| compound | symmetry | theory | remark | result |
|---|---|---|---|---|
| AuBr6Cs | P-1 | r2SCAN+rVV10 | - | elastic tensor component C24 -2.4 GPa; elastic tensor component C25 -3.3 GPa; elastic tensor component C26 -3.3 GPa; elastic tensor component C34 -0.8 GPa; elastic tensor component C35 0.1 GPa; elastic tensor component C36 5.7 GPa |
| C7H13Cl3HgN2 | Cc | r2SCAN+rVV10 | - | E_form -0.28 eV/atom |
| Cd2O6SbTl | R3 | r2SCAN | - | E_form -1.28 eV/atom |
| Br5MoORb2 | I4mm | r2SCAN+U+rVV10 | - | mean combined spin moment of each Mo atom and the polarization it induces 1 Bohr magnetons |
| Co4Ga3Ge | P4/mmm | r2SCAN | - | E_form -0.12 eV/atom |
| Na3Pu2Se6Th | C2/m | HSE06 | - | computed smallest direct gap 0.37 eV |
| CuIn2LaPt | P4/nmm | r2SCAN | - | unscreened plasma energy of the conduction electrons 4.65 eV; minimum Drude plasma frequency over polarization directions 3.44 eV; lowest bulk plasmon energy 11.86 eV; −Re(ε)/Im(ε) at a wavelength of 633 nm 0.43; solar absorptance α_s (opaque) 38 %; luminous transmittance of a 10 nm thick film 36 % |
| Y3Mg3AuZn2 | P-62m | r2SCAN | metallic, and in good metals electrons carry most of the heat | Pugh's ductility index (B/G) 2.07; longitudinal wave speed c_L 4.40 km s⁻¹; transverse speed of sound 2.39 km s⁻¹; average acoustic velocity 2.67 km s⁻¹; Θ_D 280 K; minimal lattice thermal conductivity (k_min) 0.64 W/(m K) |
| NTi3Zn | P63/mmc | r2SCAN | - | lightness in the CIE L*a*b* color space 80; CIE 1976 a* coordinate -4; b* value 4; chroma (C*_ab) 6 |
| AlIr3Zr2 | P63/mmc | r2SCAN | - | mean Bader charge on zirconium atoms 1.68 e; mean Bader charge on iridium atoms -1.79 e; mean Bader charge on aluminum atoms 2.02 e |
| Cs2MnS4Si | Fddd | r2SCAN+rVV10 shifted to the HSE06 gap | - | refractive index n (λ → ∞) 1.93; ε_inf 3.71; optical constant n at 589 nm 1.98; zero-frequency electronic birefringence Δn(0) 0.111; refractive-index anisotropy at 589 nm 0.126; Abbe coefficient 26 |
| Mn6(PO4)4·H2O | Cc | r2SCAN+U | - | maximum sphere-projected spin moment 4.28 Bohr magnetons; mean spin-splitting energy over the uppermost 1 eV of the occupied bands 0.017 eV; splitting between spin-up and spin-down bands averaged over the bottom 1 eV of empty states 0.023 eV; energy change from the most favourable altermagnetic order to the most favourable competing order -0.3 meV per magnetic atom |
| CdCl6GeRb2 | Fm-3m | r2SCAN+rVV10 | - | energy above the ground-state hull 42 meV atom⁻¹; cohesive energy 3.15 eV/atom; D_calc 3.37 g/cm^3 |
| Sr4NF5 | Immm | r2SCAN | - | effective mass of electrons along the crystallographic a axis 0.47 m_0; electron effective mass along c 0.50 m_0; electron effective mass along the b axis 0.52 m_0 |
| C15H11FO | Cc | r2SCAN+rVV10 | - | energy above the ground-state hull 218 meV atom⁻¹; cohesive energy 5.30 eV/atom; D_calc 1.44 g/cm^3 |
| Au2CaSn | Fm-3m | r2SCAN | - | E_form -0.59 eV/atom |
| BaCd(SeO4)2 | R-3 | r2SCAN | - | E_form -1.41 eV/atom |
| FePd6Zr | P4/mmm | r2SCAN | - | reflectivity for light of wavelength 450 nm 64 %; reflectivity for light of wavelength 550 nm 62 %; reflectivity for light of wavelength 633 nm 57 %; reflectivity for light of wavelength 650 nm 56 % |
| CaCl6Pt | C2/c | r2SCAN+rVV10 | - | principal EFG component V_zz at the Ca site -2.14 ×10²¹ V/m²; asymmetry parameter η of the Ca EFG tensor 0.79; Ca quadrupolar coupling constant C_Q (absolute value) 2.11 MHz; highest ν_NQR(Ca) 0.421 MHz |
| Ga3MgSn | Pmmn | r2SCAN | - | principal EFG component V_zz at the Mg site 0.93 ×10²¹ V/m²; asymmetry parameter η of the Mg EFG tensor 0.61; Mg quadrupolar coupling constant C_Q (absolute value) 4.47 MHz; highest ν_NQR(Mg) 1.26 MHz; principal EFG component V_zz at the Sn site -2.60 ×10²¹ V/m²; asymmetry parameter η of the Sn EFG tensor 0.08 |
| BiEuLi | Pnma | HSE06 | - | computed smallest direct gap 0.32 eV |
| AlCa3Sb3 | Cmce | r2SCAN+rVV10 | - | m*_DOS (electrons) 0.46 m_0; conduction-band effective DOS at 300 K 8e+18 cm^-3; spacing of the two lowest CBs 0.25 eV; effective mass of a hole (m*_h) 0.68 m_0; hole density-of-states effective mass 1.0 m_0; 300 K effective density of valence-band states N_V 2.6e+19 cm^-3 |
| Ca3Ge4Pd4 | I-43m | r2SCAN | - | Pd–Ge nearest-neighbor distance 2.35 Å; Ca–Ge nearest-neighbor distance 3.15 Å |
| GeLa2Pt4Zn3 | P-4m2 | r2SCAN | - | plasma frequency ω_p 4.14 eV; Fermi-surface rms average of v_F 5.07 ×10⁵ m/s; electrical resistivity times electron MFP 15.7 ×10⁻¹⁶ Ω m²; minimum plasma frequency 2.54 eV; maximum Drude plasma frequency 4.74 eV; best-axis ρλ 12.5 ×10⁻¹⁶ Ω m² |